Within r²SCAN, near-interface Cu_Ga plus H in an a-Al2O3/a-InGaZnO4 stack (at a depth of 1.9 Å in amorphous InGaZnO4 from interface 1) (remark: one site in one model; the glass itself may hold the carrier; includes a wider rearrangement of the stack; its depth differs with its charge; the same calculation in HSE06 missed its lab check) is found to have a defect level (+3/0) above EV of a-InGaZnO4 of 0.10 eV. Within HISS, model 2 of the a-SiO2/a-InGaZnO4 interface with a nearby O vacancy and added F (at a depth of 5.7 Å in amorphous SiO2 from interface 1) (remark: one site in one model; one charge is only metastable; the same calculation in HSE06 missed its lab check) is found to have a defect level (+1/0) above EV of a-InGaZnO4 of 4.29 eV. an O vacancy near the interface of amorphous HfO2 on amorphous InGaZnO4 (6.5 Å into the amorphous InGaZnO4 from interface 2, at a site bonded to 1 Ga + 1 In + 1 Zn) was studied in TASK (remark: one site in one model; a metastable level in HSE06; the glass itself may hold the carrier; the same calculation in HSE06 missed its lab check), where its defect level (+1/0) above EV of a-InGaZnO4 equals 0.73 eV.